Simulation summary

When chlorine substituting for oxygen (Cl_O) (site 1 of 3) in Ni3La4O8 in Fmmm (1 out of 16) is calculated with HSE06, the mean density of states in a window of roughly ±0.4 eV centred on E_F is 0.038 states/eV per atom, the DOS spin polarization near E_F is 93.54 % and the max. atomic spin moment m_s is 0.901 μ_B.

When the (010) surface of Au4Cu2Zn3 in C2/m (5.7 Å film) is calculated with PBEsol, the specific surface energy is 1.3 J/m^2.

When indium substituting for tin (In_Sn) (site 5 of 5) in Sn5Ge3Si4 in Pm (1 out of 10) is calculated with LDA (remark: doubtful: it includes the strain energy of another functional's geometry), the ΔE_sub is 0.2 eV.

We ran r2SCAN on MoTa2Ge2Si4(001) surface in C2 (film thickness 19.8 Å) and found that its ⟨d_NN⟩ is 2.546 Å, its film thickness (nucleus to nucleus) is 18.09 Å and its minimum distance between any two atoms is 2.495 Å.

We ran OFR2 on cadmium substituting for palladium (Cd_Pd) in Au4Pd2Ca in I4/mmm (1 out of 8) and found that its mean density of states in a window of roughly ±0.4 eV centred on E_F is 0.320 states/eV per atom.

We ran PBEsol+DMFT on a neutral yttrium monovacancy (V_Y) in GaCo2Y2 in P4/mbm (30-atom host supercell) and found that its largest lasting magnetic moment of any d shell in the paramagnetic regime is 0.898 μ_B and its max. d-shell μ_inst is 1.611 μ_B.

We ran PET-MAD-S 1.6 (machine-learned potential) on CdBaOPo in P63mc and found that its C44 is 20.69 GPa, its Hill-averaged Poisson ratio is 0.303, its isotropic aggregate V_P is 3.227 km/s, its isotropic aggregate V_S is 1.715 km/s and its Debye characteristic temperature from elastic data is 185.7 K.

When Pd4HfMg3(110) surface in P4/mmm (film thickness 4.6 Å) is calculated with WC (remark: doubtful: it includes the strain energy of another functional's geometry), the specific surface energy is 1.4 J/m^2.